cubic Laves phase PuRh2 / DFT-PBEsol / a-axis length 7.410 Å / crystal density 14.69 g/cm^3 / average nearest-neighbor distance ⟨d_NN⟩ 2.771 Å; vs experiment: a = 7.488 Å (MgCu2 type)
LaY2O4 (Cmcm, orthorhombic) / DFT-r2SCAN / DOS within ~0.4 eV of E_F 0.216 states/eV per atom / modulus of rigidity (Hill average) 73.25 GPa / VRH-averaged elastic modulus E 188.9 GPa / Hill-averaged Poisson ratio 0.289 / polycrystalline longitudinal elastic wave velocity v_l 6.367 km s⁻¹ / v_t (polycrystal) 3.466 km s⁻¹
BeHg3S4 (P-43m) / DFT-PBEsol / direction-averaged hole mass m_h (harmonic mean) 0.877 m₀
BaGa4O7 (Pmn21, orthorhombic) / SevenNet-l3i5 (machine-learned potential) / compression modulus 35 GPa
FeNi3 (P4/mmm, tetragonal), constrained to the FePt3 lattice / rVV10 / magnetic moment 0.16 μB per atom; vs experiment: unstrained FeNi3 (Cu3Au type, Pm-3m): saturation moment per atom 1.2 μB (ordered, approximate)
Ba2Sr2LiZn (Amm2, orthorhombic) / DFT-PBEsol / formation energy -0.04 eV atom⁻¹
CuNbS3 (R-3, rhombohedral) / DFT-r2SCAN / median optical transition energy 1.455 eV
BaCaAg2As2 (P-3m1, trigonal) / PET-OMat-S (machine-learned potential) / C44 25.10 GPa / Hill-averaged Poisson ratio 0.264 / polycrystalline longitudinal elastic wave velocity v_l 3.794 km s⁻¹ / v_t (polycrystal) 2.149 km s⁻¹ / θ_D^el 241.8 K
B8 AlP, under biaxial strain of -2.25% in the (11-20) plane, other dimensions fixed / MS2 / DOS within ~0.2 eV of E_F 0.097 states/eV per atom
C28H30O2S2 (P-1, triclinic), pressure: 4 GPa / DD-r2SCANH / calculated lowest direct band-gap energy E_dir 2.122 eV
C4N5S3 (P-1, triclinic) / r2SCAN+D3(BJ)-ATM+SOC (remark: doubtful: it includes the strain energy of another functional's geometry) / formation energy 0.30 eV atom⁻¹
HfCuSn (Pnma, orthorhombic) / rSCAN (remark: doubtful: it includes the strain energy of another functional's geometry) / formation energy -0.28 eV atom⁻¹